Calculations on Cd1 Mg3 O6 Zn2 (P3m1, no. 156) with PW91 yield a calculated largest gap near EF of 1.693 eV and a calculated HOMO-LUMO energy gap ΔEHL of 1.693 eV.